[HISS] Y2LaO4 [Cmcm, orthorhombic], +1.5% biaxial strain in the (001) plane: energy relative to the unstrained structure = 5.820 meV atom⁻¹, ⟨σ∥⟩ (tension positive) = 4.259 GPa
[PET-OMat-S (machine-learned potential)] alpha-tellurium dioxide, +3% biaxial strain in the (001) plane, other dimensions held: energy relative to the unstrained structure = 5.290 meV atom⁻¹, ⟨σ∥⟩ (tension positive) = 1.594 GPa
[r2SCAN] hexagonal La2O2S [P-3m1], +4.5% biaxial strain in the (0001) plane: energy relative to the unstrained structure = 38.99 meV atom⁻¹, ⟨σ∥⟩ (tension positive) = 6.502 GPa
[CHGNet 0.3.0 (machine-learned potential)] Mo3S4 [R-3], -2.25% uniaxial strain along [1-100], other dimensions held: energy relative to the unstrained structure = 1.708 meV atom⁻¹, uniaxial normal stress (compression negative) = -1.227 GPa